Computed values

r²SCAN run on ruthenium monosilicide (RuSi) (Pm-3m), uniaxial tension along [111] superimposed on a constant hydrostatic pressure of 8 GPa, other stress components relaxed, stress and strain relative to the hydrostatic state (remark: past the first instability in r2SCAN) finished: Ru-Si bond length (most elongated bond of this type) under a tensile strain of 25% = 3.125 Å, Ru-Si bond length (most elongated bond of this type) under a tensile strain of 27.5% = 3.188 Å, Ru-Si bond length (most elongated bond of this type) under a tensile strain of 30% = 3.250 Å, Ru-Si bond length (most elongated bond of this type) under a tensile strain of 32.5% = 3.313 Å